[r2SCAN on r2SCAN+rVV10 geometries] bare C54-TiSi2(001), surface Ti atom (bonded to H and 7 Si, and to C and Ga of the adsorbate; level with the adsorbate-free surface's top heavy atom) beside reacted GaEt3 (split into C4H10Ga (on Si and Ti) and C2H5 (on Si and Ti)), coverage 0.64 per nm² (remark: the thin slab distorts; the surface is metastable, as it has a lower form; other products may be lower): Ti Bader charge (ground state) = 1.24 e, Bader atomic charge q(Ti) in the core-hole final state, hole charge counted = 0.84 e
[r2SCAN on r2SCAN+rVV10 geometries] clean TiN(100) surface, surface Ti atom (bonded to 5 N, and to Si of the adsorbate; level with the adsorbate-free surface's top heavy atom) beside reacted SiH2Cl2 (split into ClH2Si (on Ti) and Cl (on Ti)), coverage 0.86 per nm² (remark: other products may be lower): Ti Bader charge (ground state) = 1.80 e, Bader atomic charge q(Ti) in the core-hole final state, hole charge counted = 1.42 e
[DFT-r2SCAN] TiN(001)/a-HfO₂/TiN(001) stack with 5.2 extra O atoms per nm², Ti atom (bonded to 1 F at 1.92 Å and 5 N at 2.08 to 2.17 Å; bonded to the added F; in the electrode's outer plane) at F on O's site (1.9 Å into the amorphous HfO2 from the electrode's outer plane) in a stack (remark: one small model of the interface; the stack has a lower, rebuilt form): Ti Bader charge (ground state) = 2.06 e
[DFT-r2SCAN] cubic titanium carbide (TiC) (No. 225): Bader charge of Ti (on the site beside 6 C) = 1.77 e, Bader charge of C (on the site beside 6 Ti) = -1.77 e